Calculated properties

shorted parallel-plate capacitor made of (0001)-oriented WZ Ga0.67Sc0.33N and (001)-oriented, nickel-terminated NiAl electrodes, 8 cation planes thick, ordered alloy with zigzag chains of the rarer cation, CsCl-type NiAl strained to fit the film, abrupt single-domain model, at the interface that the polarization points toward by r2SCAN+rVV10 (remark: not checked against measurements) -> areal density of contacts from the film's N to the electrode's Ni 2.3 per nm², shortest length of contacts from the film's N to the electrode's Ni 2.21 Å, mean length of contacts from the film's N to the electrode's Ni 2.21 Å, areal density of contacts from the film's Ga to the electrode's Ni 21.1 per nm², shortest length of contacts from the film's Ga to the electrode's Ni 2.41 Å, mean length of contacts from the film's Ga to the electrode's Ni 2.60 Å